According to DFT (r2SCAN), Pt6HfGe4 in P-6m2 has an elastic constant C33 of 225.7 GPa, an elastic constant C44 of 49.88 GPa, a Poisson's ratio (Hill average) of 0.389, a longitudinal speed of sound in a polycrystal of 3.855 km/s, a transverse speed of sound in a polycrystal of 1.642 km/s and an elastic Debye temperature of 217.4 K.

According to hybrid DFT (HSE06), RbK2Cu3Sb2 in R-3m (at the lattice parameters of RbK2Cu3As2) has an elastic constant C33 of 65.81 GPa, an elastic constant C44 of 20.14 GPa, a Poisson's ratio (Hill average) of 0.310, a longitudinal speed of sound in a polycrystal of 3.487 km/s, a transverse speed of sound in a polycrystal of 1.830 km/s and an elastic Debye temperature of 205.8 K.

According to DFT (PBEsol), LuZr4TiGe4 in P4/m has an elastic constant C33 of 191.1 GPa, an elastic constant C44 of 98.14 GPa, a Poisson's ratio (Hill average) of 0.242, a longitudinal speed of sound in a polycrystal of 5.440 km/s, a transverse speed of sound in a polycrystal of 3.173 km/s and an elastic Debye temperature of 394.1 K.

At the DFT (PBEsol) level, V2CrRu9 in P4/mmm shows an elastic constant C33 of 456.0 GPa, an elastic constant C44 of 213.4 GPa, a Poisson's ratio (Hill average) of 0.277, a longitudinal speed of sound in a polycrystal of 6.885 km/s, a transverse speed of sound in a polycrystal of 3.827 km/s and an elastic Debye temperature of 537.4 K.

At the DFT (PBEsol) level, PbB2S4 in I422 shows an elastic constant C33 of 159.5 GPa, an elastic constant C44 of 25.52 GPa, a Poisson's ratio (Hill average) of 0.273, a longitudinal speed of sound in a polycrystal of 4.467 km/s, a transverse speed of sound in a polycrystal of 2.497 km/s and an elastic Debye temperature of 312.1 K.

According to DFT (PBEsol), In3NiAl3Ge2 in P-62m has an elastic constant C33 of 126.5 GPa, an elastic constant C44 of 35.81 GPa, a Poisson's ratio (Hill average) of 0.336, a longitudinal speed of sound in a polycrystal of 4.262 km/s, a transverse speed of sound in a polycrystal of 2.119 km/s and an elastic Debye temperature of 267.8 K.

At the DFT (PBEsol) level, YSi3 in I4/mmm shows an elastic constant C33 of 181.4 GPa, an elastic constant C44 of 63.75 GPa, a Poisson's ratio (Hill average) of 0.258, a longitudinal speed of sound in a polycrystal of 6.424 km/s, a transverse speed of sound in a polycrystal of 3.666 km/s and an elastic Debye temperature of 470.5 K.

According to hybrid DFT (HSE06), Cs3ClBr2 in P-3m1 has an elastic constant C33 of 16.26 GPa, an elastic constant C44 of 8.42 GPa, a Poisson's ratio (Hill average) of 0.290, a longitudinal speed of sound in a polycrystal of 2.346 km/s, a transverse speed of sound in a polycrystal of 1.276 km/s and an elastic Debye temperature of 117.0 K.

At the DFT (r2SCAN) level, SrRuTeO6 in P312 shows an elastic constant C33 of 108.4 GPa, an elastic constant C44 of 40.96 GPa, a largest spin moment on one atom of 1.531 μB, a Poisson's ratio (Hill average) of 0.308, a longitudinal speed of sound in a polycrystal of 5.559 km/s and a transverse speed of sound in a polycrystal of 2.929 km/s.

At the DFT (PBEsol) level, Ti4InO3 in P63/mmc (on the lattice of Ti4InN3) shows an elastic constant C33 of 281.5 GPa, an elastic constant C44 of 125.2 GPa, a Poisson's ratio (Hill average) of 0.313, a longitudinal speed of sound in a polycrystal of 6.899 km/s, a transverse speed of sound in a polycrystal of 3.602 km/s and an elastic Debye temperature of 530.3 K.

According to DFT (PBEsol), Mg2Pt2ZnIn in P-4m2 has an elastic constant C33 of 116.2 GPa, an elastic constant C44 of 11.13 GPa, a Poisson's ratio (Hill average) of 0.418, a longitudinal speed of sound in a polycrystal of 3.589 km/s, a transverse speed of sound in a polycrystal of 1.349 km/s and an elastic Debye temperature of 169.0 K.

At the hybrid DFT (HSE06) level, MgZn3C4N8 in R-3m shows an elastic constant C33 of 401.6 GPa, an elastic constant C44 of 11.28 GPa and a Poisson's ratio (Hill average) of 0.367.

According to hybrid DFT (HSE06), La3RhTe2 in I4/mmm has an elastic constant C33 of 121.1 GPa, an elastic constant C44 of 22.86 GPa, a Poisson's ratio (Hill average) of 0.285, a longitudinal speed of sound in a polycrystal of 3.667 km/s, a transverse speed of sound in a polycrystal of 2.012 km/s and an elastic Debye temperature of 210.4 K.

At the DFT (r2SCAN) level, Mg8Al in I4/mmm shows an elastic constant C33 of 67.01 GPa, an elastic constant C44 of 30.83 GPa, a Poisson's ratio (Hill average) of 0.254, a longitudinal speed of sound in a polycrystal of 6.364 km/s, a transverse speed of sound in a polycrystal of 3.652 km/s and an elastic Debye temperature of 432.5 K.

According to DFT (r2SCAN), InGa2Al3N6 in P3m1 has an elastic constant C33 of 389.2 GPa, an elastic constant C44 of 88.14 GPa, a Poisson's ratio (Hill average) of 0.267, a Vickers hardness (empirical estimate) of 15.98 GPa, a longitudinal speed of sound in a polycrystal of 8.140 km/s and a transverse speed of sound in a polycrystal of 4.592 km/s.

At the HSE06+D3 level, strontium astatide in P-3m1 shows an elastic constant C33 of 10.28 GPa, an elastic constant C44 of 3.08 GPa and a Poisson's ratio (Hill average) of 0.273.

At the DFT (r2SCAN) level, bismuthyl fluoride in R-3m (at the lattice parameters of HoOF) shows an elastic constant C33 of 301.9 GPa, an elastic constant C44 of 36.83 GPa, a Poisson's ratio (Hill average) of 0.417, a longitudinal speed of sound in a polycrystal of 5.278 km/s, a transverse speed of sound in a polycrystal of 1.994 km/s and an elastic Debye temperature of 285.9 K.

At the DFT (r2SCAN) level, Zr4TaC5 in I4/m shows an elastic constant C33 of 522.4 GPa, an elastic constant C44 of 183.4 GPa, a Poisson's ratio (Hill average) of 0.196, a longitudinal speed of sound in a polycrystal of 7.973 km/s, a transverse speed of sound in a polycrystal of 4.901 km/s and an elastic Debye temperature of 691.9 K.

According to DFT (PBEsol), NbRu4Al3 in P4/mmm has an elastic constant C33 of 391.8 GPa, an elastic constant C44 of 107.8 GPa, a Poisson's ratio (Hill average) of 0.289, a longitudinal speed of sound in a polycrystal of 6.661 km/s, a transverse speed of sound in a polycrystal of 3.631 km/s and an elastic Debye temperature of 503.2 K.

At the PBEsol+D3(BJ) level, Ba2PBr in R-3m shows an elastic constant C33 of 50.06 GPa, an elastic constant C44 of 28.15 GPa, a Poisson's ratio (Hill average) of 0.278, a longitudinal speed of sound in a polycrystal of 3.735 km/s, a transverse speed of sound in a polycrystal of 2.072 km/s and an elastic Debye temperature of 212.0 K.

At the rVV10 level, SiBi4Se7 in P-3m1 shows an elastic constant C33 of 49.79 GPa, an elastic constant C44 of 26.01 GPa and a Poisson's ratio (Hill average) of 0.250.

According to rVV10, SbBSe in R-3m has an elastic constant C33 of 73.82 GPa, an elastic constant C44 of 10.26 GPa and a Poisson's ratio (Hill average) of 0.324.

According to hybrid DFT (HSE06), Sc2OsPd in P4/mmm has an elastic constant C33 of 220.3 GPa, an elastic constant C44 of 60.49 GPa, a Poisson's ratio (Hill average) of 0.286, a longitudinal speed of sound in a polycrystal of 5.013 km/s, a transverse speed of sound in a polycrystal of 2.745 km/s and an elastic Debye temperature of 353.6 K.

At the DFT (r2SCAN) level, CsNa2AsSe4 in I-42m shows an elastic constant C33 of 24.30 GPa, an elastic constant C44 of 6.08 GPa, a Poisson's ratio (Hill average) of 0.320, a longitudinal speed of sound in a polycrystal of 2.901 km/s, a transverse speed of sound in a polycrystal of 1.494 km/s and an elastic Debye temperature of 156.4 K.